Calculated properties

crystal; symmetry; theory; result
W₅Si₃; P4/nmm, No. 129; r²SCAN; "ρλ 27.6 10⁻¹⁶ Ω m²; resistivity–mean free path product along the most favorable axis 21.4 10⁻¹⁶ Ω m²; resistivity–mean free path product along the least favorable axis 65.3 10⁻¹⁶ Ω m²; spin polarization P of the electric current (P < 0 for minority spin) 0.00 %"
TaWSe4; P-3m1; r²SCAN+D4; "ρλ 30.8 10⁻¹⁶ Ω m²; resistivity–mean free path product along the most favorable axis 20.5 10⁻¹⁶ Ω m²; spin polarization P of the electric current (P < 0 for minority spin) 0.00 %"